Calculated properties

cassiterite (stannic oxide), rhodium substitutional on tin (RhSn), charge -1, atom: Sn with 6 O at 2.04 to 2.09 Å, 3.2 Å from the defect
functional: r2SCAN ΔSCF
remark: such values missed their lab check, which had only other elements
EB(Sn 3d) − EB(Sn 3d, perfect crystal): -0.57 eV
initial-state Sn 3d binding-energy shift with respect to the pristine crystal: -0.51 eV
final-state contribution to the Sn 3d core-level shift relative to the perfect crystal: -0.06 eV

ZnMe2 adsorbed on fluorinated monoclinic HfO2(-111), with 18.3 F per nm², associative (non-dissociative) adsorption at 0.76 nm⁻²
functional: r2SCAN+rVV10
remark: not checked against measurements; the surface is metastable, as it has a lower form
adsorption energy E_ads (negative = exothermic): -0.46 eV

an isolated pair of neutral Sr and In atoms, lowest electronic state found, head-on collision, by centre-of-mass energy
functional: scalar-relativistic ωB97M-V
remark: not checked against measurements
minimum internuclear distance at a collision energy of 1000 eV: 0.688 Å
minimum internuclear distance at a collision energy of 3000 eV: 0.4835 Å

gas-phase ion-pair formation e⁻ + ZnEt(CF3) → ZnEt⁺ + CF3⁻ + e⁻
functional: ωB97M-V//ωB97X-D3(BJ)
remark: not checked against measurements
thermodynamic threshold (T = 0 K): 8.38 eV

gas-phase ion-pair formation e⁻ + SiH2(OMe2) → SiH(OMe2)⁺ + H⁻ + e⁻
functional: CCSD(T)//ωB97X-D3(BJ)
remark: not checked against measurements
thermodynamic threshold (T = 0 K): 8.47 eV

cubic elemental silver in No. 225, interstitial C at the intrinsic stacking fault on (111)
functional: r2SCAN (VASP)
QTAIM charge of C at the energetically most favorable site in the fault: -0.7 e
closest carbon–silver contact at the energetically preferred site inside the fault: 2.177 Å
carbon Bader net charge away from the fault (bulk-like site): -0.7 e
d_min(C–Ag) far from the fault: 2.175 Å
relaxation volume far from the fault: 10.7 Å3

gas-phase dissociative ionization e⁻ + Mo(PhEt)(CO)2 → Mo(PhEt)(CO)⁺ + CO + 2 e⁻, PhEt: ethylbenzene
functional: ωB97M-V//ωB97X-D3(BJ)
remark: not checked against measurements; far from the other functionals
thermodynamic threshold (T = 0 K): 8.00 eV

monoclinic ZrO2 in P21/c, Cu on Zr's site, charge +2, spin 3/2, about C1 symmetry, nucleus: Zr with 7 O at 2.04 to 2.36 Å, 2.36 Å from the atom with the most spin
functional: PBEsol on HSE06 geometries
remark: not checked against measurements; a lower, rearranged state exists; the ground state is unsure
quadrupolar coupling constant of ⁹¹Zr: -31.1 MHz

isolated neutral He–Ti diatomic system, lowest-lying state found, rV(r)/(Z_1Z_2) in atomic units
functional: scalar-relativistic r2SCAN
remark: not checked against measurements
screening function at r = 0.25 Å: 0.283
screening function at r = 0.3 Å: 0.230
screening function at r = 0.35 Å: 0.186
screening function at r = 0.4 Å: 0.151

bare Cu(111) slab, reaction [C6H8]H* + RuO4 → [C6H8]ORuO2(OH)* at a full inhibitor layer of 1-hexyne (bound by BuCCH → C6H9* + ½ H2; 6.1 per nm²), 1.48 nm² periodic slab, gas held at 10 Pa
functional: transition-state theory on rev-vdW-DF2//r2SCAN+rVV10
remark: not checked against measurements; an unconfirmed saddle; each molecule is taken to wait as the bound ion; the adsorbed precursor is ionized, so this holds only at about one per cell; with estimated vibrations
log10 of the first-order rate constant for reaction of the adsorbed species, in s⁻¹, at 250 °C: 0.4

a-InGaZnO₄ surface, no adsorbates, etch step CH3F(g) → CH3 (on 1 O) + F (on 1 In and 1 Zn) (CH3F breaking its C-F bond), 1.16 nm² slab cell
functional: transition-state theory on RPBE//r2SCAN+rVV10
remark: not checked against measurements; one patch of a glass that a learned potential made
log10 of the gas-surface reaction rate per open site in s⁻¹ at 1 Torr and 25 °C, gas phase as the initial state: -27.5
log10 of the gas-surface reaction rate per open site in s⁻¹ at 1 Torr and 250 °C, gas phase as the initial state: -15.0
log10 of the gas-surface reaction rate per open site in s⁻¹ at 1 Torr and 600 °C, gas phase as the initial state: -8.1
log10 k_ads→TS (s⁻¹) at 25 °C, adsorbed state as reactant: -20.6
log10 k_ads→TS (s⁻¹) at 250 °C, adsorbed state as reactant: -6.7

amorphous mixed oxide of indium, gallium and zinc in the atomic proportions 5:1:6, O atom (of a hydroxyl; neighbours In at 2.15 Å (which has 5 O), In at 2.20 Å (6 O), Zn at 2.27 Å (5 O); H at 0.973 Å; 0.97 Å from the defect) at interstitial H (charge +1; as a hydroxyl; nearest metals Zn at 2.3 Å, In at 2.4 Å, In at 2.5 Å, Zn at 2.6 Å and In at 3.0 Å), 1 eV broadening, energies calibrated against the measured ZnO peak
functional: r2SCAN with a full core hole
remark: such values missed their lab check; a learned potential made the glass
O K-edge absorption threshold (taken at a cross-section of 0.25 Mb): 533.52 eV
intensity-weighted mean energy of the O K-edge absorption (528–548 eV): 539.13 eV
1st peak energy in O K-XANES (of 2 peaks): 536.4 eV
position of the 2nd of 2 oxygen K-edge absorption peaks: 538.8 eV

α-cristobalite SiO₂(101) at a single-silanol coverage of 4.9 groups/nm², etch step (*O)2ZrF2 + HF(g) + H2O(g) → (*O)ZrF3···*OH + H2O(g) (HF adding across the Zr-O back bond, with H2O as the proton's relay; once the site has reacted with 1 HF; Zr in place of the reacting Si atom; the site also has a dative bond to *OH), A_cell = 1.63 nm²
functional: RPBE//r2SCAN+rVV10
remark: not checked against measurements; the product is barely a minimum
energy of reaction from infinitely separated reactants to surface-bound products prior to desorption: -0.79 eV
desorption energy E_des of the volatile product: 0.45 eV

an isolated pair of neutral Cl and Hg atoms, lowest electronic state found, spin-unrestricted
functional: scalar-relativistic r2SCAN
net number of unpaired electrons at 2.2 Å: 1

bare β-Si3N4(0001), band of the twist of CH2 bonded to C and N (the lower in wavenumber of 2 such; one mode per cell) at the reacting site after the step Hf(NEtMe)4 → Hf(NEtMe)3* + NEtMe*, 1.5 nm² cell
functional: r2SCAN+rVV10
remark: the product may have lower forms
contrib. of named motion to band: 69 %

bare TiN(100) surface, C atom (bonded to O and Co, and to Ti of the surface) of intact adsorbed CoCp(CO)2, coverage = 0.86/nm2
functional: r2SCAN ΔSCF on r2SCAN+rVV10 geometries
remark: not checked against measurements; partly dissociated, with a bond stretched by over 18%
C 1s core-level shift (CLS) referenced to gaseous CpCo(CO)₂ (C bonded to O and Co) after addition of the adsorbate-free substrate's work function: -4.17 eV
initial-state part of the C 1s shift (relative to C bonded to O and Co in gaseous CoCp(CO)2, after adding the adsorbate-free surface's work function): -1.29 eV
final-state (screening) part of the C 1s shift (relative to C bonded to O and Co in gaseous CoCp(CO)2, after adding the adsorbate-free surface's work function): -2.88 eV

gas-phase dissociative electron attachment e⁻ + GaMeF → GaF + CH3⁻
functional: B2GP-PLYP-D3(BJ)//ωB97X-D3(BJ)
remark: not checked against measurements
thermodynamic threshold (T = 0 K): 0.75 eV

a 4-atom Pd cluster on bare α-Al2O3(0001), unreacted with the surface
functional: rev-vdW-DF2
remark: the same calculation in r2SCAN+rVV10 missed its lab check; the flat form isn't level
energy of the heaped or upright form less the flat-lying form: 0.44 eV

the aqueous cleavage of the Si-O bond of Si(OH)2F-OSiH3 (a cluster model of SiO2) by F⁻ with NH4⁺, 3 further explicit waters, etchant at 1 mol/L, its parts already together, associative path
functional: B3LYP-D4/C-PCM
remark: this method missed its lab check
Gibbs free energy increase at 25 °C between the two points that define the ωB97M-V barrier: 67.2 kJ mol⁻¹

gaseous AlMe(CF3), name: methyl(trifluoromethyl)aluminium
functional: CCSD(T)//ωB97X-D3(BJ)
remark: not checked against measurements
first vertical ionization energy: 8.14 eV
IP_ad (cation rearranges during geometry optimization): 5.75 eV
EA_v: 1.42 eV
EA (adiabatic): 1.82 eV
first VDE of the corresponding monoanion: 2.14 eV

interstitial hydrogen near the interface between amorphous SiO₂ and the underlying amorphous InGaZnO₄, depth of 4.1 Å in amorphous SiO₂ from interface 2, 1 O neighbor(s) in charge state +1, 1 Si neighbor(s) in charge state -1, EF = E_VBM of a-InGaZnO₄, referenced to molecular H₂
functional: r2SCAN meta-GGA
remark: one site in one model; not converged with the cell's size; not checked against measurements
defect formation energy E_f for q = -1: 3.76 eV

3C-SiC in F-43m, Al on C's site, charge +1, 2 unpaired electrons, no free-carrier scattering, 1e20 defects/cm³
functional: r2SCAN + T-matrix and Boltzmann transport
remark: this method missed its lab check on dopants that give free carriers; the defect's scattering is probably a little low; leaves out scattering by the defect's spin or reorientation; may not be converged in the phonon mesh; rough, as its electronic state depends on the k-points
lattice thermal conductivity (LTC) at T = 200 K: 262 W/m·K
lattice thermal conductivity (LTC) at T = 400 K: 149 W/m·K
lattice thermal conductivity (LTC) at T = 600 K: 108 W/m·K

Ti₃AlC(001)/m-HfO₂(001)/Ti₃AlC(001) stack, Ti atom (bonded to 1 O at 2.32 Å, 3 Al at 2.73 to 3.07 Å and 4 Ti at 2.89 to 3.00 Å; 2.3 Å from the defect's centre; 0.3 Å outside the electrode's outer plane) at a C vacancy (2.0 Å into the electrode from the electrode's outer plane) in a stack
functional: PBEsol ΔSCF on r2SCAN geometries
remark: atoms' shifts narrowly missed their lab check; one small model of the interface; the stack's own moments are left out
Ti 2p core-level shift relative to the same atom in the defect-free structure: -0.04 eV
Ti 2p initial-state shift referenced to the same atom without the defect: 0.04 eV
Ti 2p ΔBE, final-state part (with defect minus without, same atom): -0.08 eV

second transition state in the aqueous cleavage of the Si-Si bond of Si(SiH3)(OH)2-SiH3 (a cluster model of silicon) by water, 3 further explicit waters, in pure water, direct path with no adduct; at this point: H transfer
functional: ωB97M-V/SMD//B3LYP-D4
intrinsic atomic orbital (IAO) charge on the Si center: 1.54 e
IAO charge on the leaving Si: -0.07 e

bare InP(110), etch step *In + *PH2 + HCl(g) → *In-Cl + PH3(g) (HCl turning PH2 into PH3; once the site has reacted with 2 HCl), 1.47 nm² cell
functional: HSE06-D3(BJ)//r2SCAN+rVV10
remark: not checked against measurements; a higher saddle may lie on the way; the barrier may be largely the molecule's release from another site; the reference surface relaxed to a lower form
E(TS) − E(adsorbed state): 0.71 eV
ETS relative to the separated reactants: -0.03 eV
Ea,rev (from the adsorbed products): 0.35 eV

orthorhombic GaCu₂Ca₂ in No. 71, relaxed using the r2SCAN functional, a the shortest axis and c the longest
functional: GGA-PBEsol
⟨vF⟩: 6.30 ×10⁵ m/s

interstitial hydrogen close to the interface between pseudomorphic Al₀.₅Ga₀.₅N and GaN(0001), 5.3 Å from interface 1 on the GaN side, Ga-polar GaN(0001)/Al₀.₅Ga₀.₅N, bound to 1 N in the +1 charge state and 3 Ga in the -1 state
functional: HSE06 hybrid DFT
remark: one site in one model
net spin polarization N↑ − N↓ in charge state +1: 0.00 μ_B
d(H–N), shortest bond of the H atom, q = +1: 1.005 Å
partial charge of the hydrogen atom from intrinsic atomic orbitals, charge state +1: 0.24 e

cubic cobalt disilicide in No. 225, interstitial chlorine atom (Clᵢ)
functional: r2SCAN meta-GGA
remark: not checked against measurements; a host atom left its site as it relaxed; may depend on the cell's size
defect formation energy relative to the lowest-energy Cl site at the Co-rich limit where a native defect becomes spontaneous: 2.78 eV
defect formation energy relative to the lowest-energy Cl site at the Si-rich limit where a native defect becomes spontaneous: 3.51 eV
ΔEf relative to the most stable Cl site (midpoint chemical potentials): 3.04 eV

substitutional defect Al_Ga in an unsupported GaS sheet one monolayer thick
functional: r2SCAN+rVV10 + SOC
remark: such values missed their lab check
(2+/1+) double donor level above the valence band: -1.11 eV
(2+/1+) double donor level below the conduction band: 3.91 eV
vacuum-referenced (+2/+1) charge transition level: -7.60 eV
(1+/0) donor level above the valence band: -0.35 eV
(1+/0) donor level below the conduction band: 3.15 eV
vacuum-referenced (+1/0) charge transition level: -6.84 eV

scission of surface-bound Mo(CO)₂ into surface-bound Mo(CO) and CO on Mo(321)
functional: rev-vdW-DF2
remark: this method missed its lab check; the saddle has no imaginary mode on a rigid slab
activation energy from the adsorbed reactant: 0.65 eV

Heusler Au2ZrIn in Fm-3m
functional: PBEsol + Boltzmann transport with electron-phonon scattering
remark: the same calculation in r2SCAN missed its lab check
intrinsic (phonon-limited) resistivity ρ at 295 K: 24.2 uOhm cm
λ_mfp at 295 K, from ρλ/ρe-ph: 5.88 nm

reactant complex of the gas-phase oxidative addition Ru(dmbd)(CO)2 + SiH2Cl2 → RuH(SiHCl2)(dmbd)(CO)2, singlet; dmbd: 2,3-dimethylbutadiene
functional: r2SCAN-D4//ωB97X-D3(BJ)
remark: not checked against measurements
H(298 K) − ΣH(free reactants, 298 K): -54.2 kJ mol⁻¹